Simulation summary

Formula & Symmetry & Case & Theory & Remark & Result \\
\hline
tetragonal MnCs$_2$Cl$_5$Br & I4mm & - & r2SCAN+rVV10 & doubtful & hole mass (harmonic mean over directions) 1.361 m_e \\
rhombohedral IrKS$_2$ & R3m & - & SOGGA11-X & - & lowest optical phonon at the zone centre (negative if imaginary) 105.9 cm⁻¹ \\
Ca6HfSe8 & Fm-3m & - & GGA-PBEsol & - & formation energy -1.9 eV/atom \\
CaGeO$_3$ perovskite & Pnma & -2.25% biaxial strain in the (100) plane & evGW0@PBEsol & - & computed band gap 4.8 eV \\
orthorhombic Zn$_3$TiSc$_2$ & Cmmm & - & HSE03 & - & magnetic moment 0.2 μB/atom \\
L1₂-ordered AgPt$_3$ & - & +1.6% biaxial strain in the (001) plane & r²SCAN & - & computed band gap 0.0 eV \\
monoclinic Zn$_3$AsI$_3$ & Pm & - & r²SCAN & - & density 4.947 g/cm³; mean distance to the nearest neighbour 2.523 Å; lattice constant a 7.000 Å; lattice constant b 4.221 Å; lattice constant c 7.404 Å; β of the conventional cell 90.05 ° \\
tetragonal CuScOTe & P4/nmm & - & HSE & - & formation energy -1.9 eV/atom \\
rhombohedral AlCdPSe & R3m & on the lattice of ZnAlPSe & HSE & - & computed smallest direct gap 3.065 eV \\
hexagonal AuAgI$_2$ & P6$_3$/mmc & - & r2SCAN0 & - & computed smallest direct gap 3.180 eV \\
cubic Hf$_3$MgN & Pm-3m & - & SevenNet-0 (machine-learned potential) & - & longitudinal speed of sound in a polycrystal 4.785 km/s; transverse speed of sound in a polycrystal 2.452 km/s; elastic Debye temperature 309.5 K \\
tetragonal IrW$_2$Ta$_2$ & I4/mmm & - & optB88-vdW & - & density of states within about 0.2 eV of the Fermi level 0.780 states/eV per atom \\
hexagonal ZnNaAs & P-6m2 & - & r²SCAN & - & volume 22 Å³/atom \\
monoclinic Ge$_3$S$_5$Se & Cm & +1% biaxial strain in the (001) plane & DSH & - & computed smallest direct gap 1.310 eV \\
K2Tl3InBr6 & C2 & +1% biaxial strain in the (001) plane & PET-OMAD-S (machine-learned potential) & - & volume 35 Å³/atom \\
monoclinic Cd$_3$Mg$_2$SeS$_4$ & Cm & - & GGA-PBEsol & - & lowest optical phonon at the zone centre (negative if imaginary) 47.89 cm⁻¹; mean electronic relative permittivity 5.455; long-wavelength refractive index (mean over directions) 2.336 \\
tetragonal AlPtW & P4/nmm & - & LDA & - & volume 15 Å³/atom \\
hexagonal Sn$_3$Ag$_2$Ca & P6/mmm & on the lattice of BaAg2Sn3 & GGA-PBEsol & - & density of states within about 0.2 eV of the Fermi level 0.406 states/eV per atom \\
tetragonal PdZrGe$_2$ & P4/nmm & - & HSE & - & lowest optical phonon at the zone centre (negative if imaginary) 87.43 cm⁻¹ \\
monoclinic GaInSTe & Pm & +1% biaxial strain in the (001) plane & GGA-PBEsol & doubtful & static dielectric constant 21 \\
tetragonal TcRb$_2$CsO$_4$ & I-4 & - & r2SCAN+rVV10 & doubtful: it relaxed to a cell whose proportions differ from the given one's by over 8% & formation energy -1.7 eV/atom \\
NaC2N2Br & C2/m & - & M08-HX & - & computed smallest direct gap 8.777 eV \\
tetragonal RhLaSiN & P4/nmm & - & HISS & - & volume 16 Å³/atom \\
hexagonal HfSiC$_2$ & P6$_3$mc & - & PET-MAD-S 1.6 (machine-learned potential) & - & bulk modulus 161 GPa \\